Calculated properties

A neutral missing B atom (V_B) (site 1 of 2) in NiCoB₂ (Amm2) (24-atom supercell, referenced to the pure elements) was studied in MACE-MPA-0 (machine-learned potential), where its formation energy equals 0.49 eV. Within DFT (PBEsol), a neutral missing Ti atom (V_Ti) (site 2 of 2) in Ti₂MnCdO₆ (Pc) (40-atom supercell, referenced to the pure elements) (remark: not the ground state; doubtful) is found to have a formation energy of 6.46 eV. Neutral interstitial N (Nᵢ) in Hf₂ZrN₄ (Pm) (28-atom supercell, referenced to the pure elements) was studied in DFT (PBE), where its formation energy equals 1.80 eV. A neutral Mg-on-In antisite (next to 8 In, 3 La and 1 Mg) in La2MgIn9 (P-3m1) (36-atom cell, from the pure elements) was studied in SevenNet-0 (machine-learned potential), where its formation energy equals 0.23 eV. Within MACE-MPA-0 (machine-learned potential), a neutral missing N atom (V_N) in AlZr₂N MAX phase (32-atom supercell, referenced to the pure elements) is found to have a formation energy of 4.06 eV. A neutral missing Ti atom (V_Ti) (site 1 of 3) in MoTi₃Si₄ (Pmmm) (biaxially strained by -1.5% in the (010) plane (ordered-cell indices), supercell of 32 atoms, chemical potentials of the pure elements) was studied in DFT (PBEsol), where its formation energy equals 1.65 eV. A neutral missing Sn atom (V_Sn) in SnGeSi₄ (P1̄) (36-atom supercell, referenced to the pure elements) was studied in DFT (PBE) (remark: doubtful: it includes the strain energy of another functional's geometry), where its formation energy equals 3.03 eV. Within DFT (PBE), a neutral missing N atom (V_N) (site 1 of 4) in Ga₂NAs (Cm) (32-atom supercell, referenced to the pure elements) is found to have a formation energy of 1.35 eV. Within PBEsol+D3(BJ), a neutral Ge-on-Sn antisite (site 2 of 2) in Sn2GeSiO8 (Pmmm) (24-atom cell, from the pure elements) (remark: doubtful: it includes the strain energy of another functional's geometry) is found to have a formation energy of 0.37 eV. Within r2SCAN meta-GGA, a neutral missing Sb atom (V_Sb) in NiAs-type NiSb (Sb-rich environment, 48 atoms per supercell) is found to have a formation energy of 2.09 eV. Within DFT (PBE), a neutral missing Ti atom (V_Ti) in cubic TiSrO₃ (Pm3̄m) (40-atom supercell, referenced to the pure elements) (remark: doubtful: it includes the strain energy of another functional's geometry) is found to have a formation energy of 14.42 eV. Within PET-OMat-S (machine-learned potential), a neutral Ta-on-P antisite defect (Ta_P) (site 3 of 7) in Mo₅WTaP₇ (P3m1) (42-atom supercell, referenced to the pure elements) is found to have a formation energy of 4.03 eV. Within DFT (PBEsol), a neutral missing Fe atom (V_Fe) (next to 2 Fe and 10 Mn) in Fe₃Mn₅ (I4/mmm) (Mn-rich environment, 32 atoms per supercell) (remark: doubtful) is found to have a formation energy of 2.62 eV. Within MACE-MPA-0 (machine-learned potential), a neutral W vacancy in NbWS4 (P-6m2) (24-atom cell, from the pure elements) (remark: doubtful: it includes the strain energy of another functional's geometry) is found to have a formation energy of 4.22 eV. Within r2SCAN+rVV10, a neutral Zr vacancy in Ba2ZrTiO6 (Fm-3m) (40-atom cell, from the pure elements) is found to have a formation energy of 16.76 eV. Neutral interstitial Nb (Nbᵢ) in NbAs₂ (C2/m) (As-rich environment, 36 atoms per supercell) was studied in DFT (PBE) (remark: doubtful), where its formation energy equals 3.91 eV. A neutral missing C atom (V_C) (next to 4 Hf and 2 Zr) in ZrHf₃C₄ (Cmmm) (32-atom supercell, referenced to the pure elements) was studied in optB88-vdW (remark: doubtful: it includes the strain energy of another functional's geometry), where its formation energy equals 1.58 eV. A neutral Sb-on-Zn antisite in Sr3Zn4Sb4 (C2/m) (33-atom cell, from the pure elements) was studied in DFT (PBE) (remark: doubtful: it includes the strain energy of another functional's geometry), where its formation energy equals 0.55 eV. Within DFT-LDA, a neutral missing Te atom (V_Te) (site 2 of 2) in a sheet of As₂Te₃ (Te-rich environment, 30 atoms per supercell) (remark: doubtful: it includes the strain energy of another functional's geometry) is found to have a formation energy of 0.67 eV. A neutral P-on-Mo antisite defect (P_Mo) in NiMoP (P6̄2m) (27-atom supercell, referenced to the pure elements) was studied in revPBE (remark: doubtful: it includes the strain energy of another functional's geometry), where its formation energy equals 2.43 eV. Within PBE+D3(BJ), a neutral N vacancy in wurtzite AlN (P63mc) (36-atom cell, N-rich) (remark: doubtful: it includes the strain energy of another functional's geometry) is found to have a formation energy of 6.08 eV. A neutral missing N atom (V_N) (site 4 of 4) in InSc₅N₆ (P2/m) (24-atom supercell, referenced to the pure elements) was studied in PET-OMat-S (machine-learned potential), where its formation energy equals 3.92 eV. Within r2SCAN meta-GGA, a neutral missing Zn atom (V_Zn) in spinel Ga₂ZnO₄ (Fd3̄m) (28-atom supercell, referenced to the pure elements) is found to have a formation energy of 6.94 eV. Within DFT-LDA, a neutral Ni-on-S antisite (next to 3 Ni) in PtNiS2 (R3m) (28-atom cell, from the pure elements) (remark: doubtful: it includes the strain energy of another functional's geometry) is found to have a formation energy of 2.98 eV. Within AM05, a neutral missing Te atom (V_Te) in NaCl-type BaTe (Te-rich environment, 32 atoms per supercell) (remark: doubtful: it includes the strain energy of another functional's geometry) is found to have a formation energy of 3.62 eV. Within DFT-LDA, a neutral S-on-Mo antisite defect (S_Mo) (site 3 of 3) in Mo₃WS₈ (Pmm2) (24-atom supercell, referenced to the pure elements) (remark: doubtful: it includes the strain energy of another functional's geometry) is found to have a formation energy of 5.67 eV. A neutral missing Pt atom (V_Pt) in PtZrSi (Pnma) (24-atom supercell, referenced to the pure elements) was studied in PET-MAD-S 1.6 (machine-learned potential), where its formation energy equals 2.98 eV. Within DFT (PBEsol), a neutral missing Pb atom (V_Pb) in litharge (PbO) (O-rich chemical potentials, 32 atoms per supercell, biaxial ε_∥ = -1.5% in (001)) (remark: doubtful: it includes the strain energy of another functional's geometry) is found to have a formation energy of 1.60 eV. A neutral missing Si atom (V_Si) in Cr₃Si (Pm3̄n) (Si-rich environment, 32 atoms per supercell) was studied in DFT-LDA (remark: doubtful: it includes the strain energy of another functional's geometry), where its formation energy equals 4.42 eV. A neutral missing N atom (V_N) in W₂NbCN₂ (P6̄m2) (24-atom supercell, referenced to the pure elements) was studied in DFT (PBE) (remark: doubtful: it includes the strain energy of another functional's geometry), where its formation energy equals 3.29 eV. A neutral Nb-on-Ta antisite defect (Nb_Ta) in NbTaN₂ (P6̄m2) (36-atom supercell, referenced to the pure elements) was studied in DFT-LDA, where its formation energy equals -0.03 eV. A neutral O vacancy (3-fold site) in grattarolaite (Fe3PO7) (R3m) (33-atom cell, from the pure elements) was studied in DFT-LDA (remark: not the ground state; doubtful: it includes the strain energy of another functional's geometry), where its formation energy equals 3.33 eV.